ordered WS0.75Se0.75Te0.5 in No. 156 | rev-vdW-DF2 | electron effective mass 0.43 m0
Fe in No. 139, uniaxially strained by +0.8% along [100] | SevenNet-0 (machine-learned potential) (remark: doubtful) | elastic strain energy 0.123 meV atom⁻¹ | uniaxial stress (tension positive) 0.445 GPa
MoSe2, 2D sheet | DFT (r2SCAN) | electron effective mass 0.54 m0
CuAuAg6In4 in No. 8 | DFT (LDA) | ΔEf -0.06 eV/atom
MgAl2CGe in No. 156, +2.4% uniaxial deformation along [0001], cell otherwise fixed | DFT-PBE | DOS within ~0.2 eV of EF 0.220 states/eV per atom | elastic strain energy 2.960 meV atom⁻¹ | uniaxial stress (tension positive) 2.458 GPa
γ-TaNO, +1.6% uniaxial deformation along [100], cell otherwise fixed | MACE-MPA-0 (machine-learned potential) | elastic strain energy 3.440 meV atom⁻¹ | uniaxial stress (tension positive) 4.853 GPa
BiNiO2S in P4mm | DFT-PBE | magnetic moment per atom 0.10 μB per atom
Sc3BiO6 in R3, +0.5% uniaxial strain along [0001] | DFT-PBEsol | volume per atom 12.6 Å^3/atom
ordered OsGe0.25Si0.75 in No. 146, (11-20)-plane biaxial strain: -1.5% | MACE-MPA-0 (machine-learned potential) | elastic strain energy 6.188 meV atom⁻¹ | mean biaxial stress (tension positive) -4.934 GPa
ordered YSc0.5Al0.5N2 in No. 166 | MACE-MPA-0 (machine-learned potential) | ΔEf -1.54 eV/atom
LaYS3 in No. 156 | MACE-MPA-0+D3(BJ) (machine-learned potential) | elastic stiffness constant C44 40.28 GPa | VRH Poisson's ratio 0.380 | polycrystalline P-wave velocity 4.546 km/s | polycrystalline transverse sound velocity 2.000 km/s | θD^el 231.5 K
WSeTe, 2D sheet | RPBE | electron affinity χ 3.58 eV